Q: What does r2SCAN+rVV10 give for Lu1 S8 Tl1 Zr3 (space group R3̄m)?
A: The elastic shear modulus is 20 GPa and the E is 49 GPa.

Q: What does GGA-PBE give for B2 Pt2 Y1 (space group C2/c) (nonmagnetic calculation)?
A: The elastic shear modulus is 59 GPa and the E is 158 GPa.

Task: estimate the r²SCAN result for V3BC (space group Cmcm).
Answer: elastic shear modulus 133 GPa and E 340 GPa

Q: What does r²SCAN give for YRuCuP2 (space group P4/nmm) (no spin)?
A: The elastic shear modulus is 74 GPa and the E is 187 GPa.

Task: estimate the r2SCAN+rVV10 result for Cu2ICl (space group P-4m2).
Answer: elastic shear modulus 12 GPa and E 34 GPa

Task: estimate the GGA-PBEsol result for C1 Co1 Mn1 Si1 Sm1 (space group C2/m).
Answer: elastic shear modulus 98 GPa and E 248 GPa

Task: estimate the r²SCAN result for tetrataenite (FeNi).
Answer: elastic shear modulus 83.3 GPa and E 219 GPa

Q: What does GGA-PBE give for orthorhombic iridium monosilicide?
A: The elastic shear modulus is 84 GPa and the E is 222 GPa.

Task: estimate the r²SCAN result for tetragonal BaZn₂As₂.
Answer: elastic shear modulus 27.7 GPa and E 71 GPa

Q: What does r2SCAN+rVV10 give for AgBiTe2 (space group P3m1) (no spin)?
A: The elastic shear modulus is 12 GPa and the E is 33 GPa.

Task: estimate the r²SCAN result for Eu1 Nb3 S6 (space group P6₃22).
Answer: elastic shear modulus 44 GPa and E 109 GPa

Task: estimate the r²SCAN result for Al1 B2 V2 (space group Cmmm).
Answer: elastic shear modulus 182 GPa and E 421 GPa